DFT results

crystal & symmetry & functional & ε1 at 633 nm & optical dielectric constant (imaginary part, 633 nm) \\
\hline
La2PdPt & P21/m & r2SCAN & 0.37 & 15 \\
Sr3Au3Al2 & Cmcm & r2SCAN & -8.3 & 15 \\
MgRhRuSn & No. 216 & r2SCAN & 2.1 & 16 \\
HfPd5In4 & P4/mmm & r2SCAN & -7.9 & 11 \\
NiCu2Al6 & Immm & r2SCAN & -5.8 & 3.0 \\
Rh₅Sn & No. 65 & r2SCAN & -17 & 28 \\
Hf3Zr2Sb2 & C2/m & r2SCAN & 4.0 & 20 \\
AlCu₆Y₁₂ & No. 204 & r2SCAN & -2.4 & 15 \\
B₄Hf₃Mo & No. 6 & r2SCAN & 9.4 & 18 \\
AuCrPt₂ & No. 123 & r2SCAN & 4.2 & 33 \\
NO₅Sc₆ & No. 12 & r2SCAN & -11 & 2.4 \\
Bi₂Pd₅Sr & No. 71 & r2SCAN & -5.5 & 16 \\